DFT results

crystal	space group	system	functional	remark	result
ZnCdTe2	P-4m2	+3.6% biaxial strain in the (001) plane, other dimensions held	PBEsol	-	theoretical Eg 0.77 eV
Na2NbO6Sb	P4/mmm	-	MACE-MPA-0 (machine-learned potential)	without LO-TO splitting	maximum zone-center phonon frequency (no LO-TO splitting) 827 1/cm